Calculated properties

## Hg4Zn4SeSTe6 in P1
r²SCAN results
energy of mixing from Hg2Zn2STe3 and Hg2Zn2SeTe3 in the Cm structure: 0.002 meV/atom